DFT results

crystal & space group & system & theory & remark & highest-frequency Γ mode without LO–TO splitting [cm⁻¹] \\
\hline
Al2PSb & P-4m2 & +3.6% shear strain between [110] and [001] & PET-OMAD-S (machine-learned potential) & without LO-TO splitting & 386 \\
CoCu$_{3}$ & Pmmm, No. 47 & - & EAM (force field) & without LO-TO splitting & 290 \\
TlAlSb2 & P-4m2 & +4.5% shear strain between [100] and [001] & PBEsol & without LO-TO splitting & 291 \\
gallium(II) sulfide & - & ultrathin sheet & PBEsol & without LO-TO splitting & 371 \\